Computed values

MACE-MPA-0 (machine-learned potential) gives Co3PdGeSi3 [R3] (-2.4% uniaxial strain along [0001]) a V/N of 11.8 Å3/atom.